Calculated properties

We ran GGA-PBE on Ni₄SnBi₁₂ in Im3̄, No. 204 and found that its unit-cell parameter a is 9.706 Å.
We ran RPBE+U on MgPbSe2 in R3m and found that its lowest q = 0 optical phonon frequency ν_opt (minus sign if imaginary) is 29.55 cm⁻¹.
We ran MACE-MPA-0+D3(BJ) (machine-learned potential) on ZrPtS₄ in P2/m, No. 10 ([001] axis strained uniaxially by +1%) and found that its E_strain is 0.473 meV atom⁻¹ and its σ (uniaxial, tension positive) is 0.731 GPa.
When CuPt-ordered InSb₀.₅As₀.₅ (+2.4% (0001) biaxial strain) is calculated with GGA-PBEsol, the V/N is 32.5 Å³ per atom.
When a two-dimensional (2D) nanosheet of BiIn₃Se₃Te₃ is calculated with HSE06@PBE (remark: doubtful), the electron affinity χ is 5.18 eV.
We ran GGA-PBEsol on hcp Pt in P63/mmc (+3% biaxial strain in the (0001) plane) and found that its unit-cell parameter a is 2.810 Å, its unit cell dimension c is 4.526 Å, its crystallographic density Dx is 20.94 g/cm3, its mean NN distance is 2.784 Å, its minimum distance from Pt to its nearest neighbors is 2.784 Å and its d_max from Pt to its first coordination shell is 2.810 Å. Measurements on unstrained Pt (cubic, Fm-3m) find a density of 21450 kg/m³ (293 K).
When WPCl in P6̄m2, No. 187 is calculated with PBE+D3(BJ), the V/N is 16.9 Å³ per atom.
We ran GGA-PBEsol on rock-salt NbC in Fm-3m (-1.5% biaxial strain in the (111) plane) and found that its lowest q = 0 optical phonon frequency ν_opt (minus sign if imaginary) is 559.5 cm⁻¹.